Calculated properties

bond scission of adsorbed CH2CHCH that gives CH2CHC* and H* on ruthenium (0001) by harmonic transition-state theory on rev-vdW-DF2 (remark: this method missed its lab check on barriers) → log₁₀ of the forward rate constant kf (s⁻¹) at 200 °C 11.4, log₁₀ of the forward rate constant kf (s⁻¹) at 300 °C 11.7, log₁₀ of the forward rate constant kf (s⁻¹) at 400 °C 11.9, log10 of the backward rate constant in site⁻¹ s⁻¹ at 300 °C and unit coverages 8.0